Q: What does r2SCAN+rVV10//rev-vdW-DF2 give for the elementary step Al(CH3)2ClI* → Al(CH3)2I* + Cl* on the Al-terminated (110) surface of γ-TiAl (remark: the same calculation in rev-vdW-DF2 missed its lab check; a lower path, on which other bonds change too, may exist; the slab's lower magnetic state isn't used; a reactant or product has no intact minimum; further bonds break past the saddle)?
A: The activation energy from the adsorbed reactant is 0.92 eV.

Q: What does optB88-vdW//rev-vdW-DF2 give for the loss of one I atom from adsorbed MoI2 to the Mo(110) surface, leaving MoI* and I* (remark: the same calculation in rev-vdW-DF2 missed its lab check; a bond is so stretched that an adsorbate may be little more than its pieces)?
A: The activation energy from the adsorbed reactant is 0.40 eV.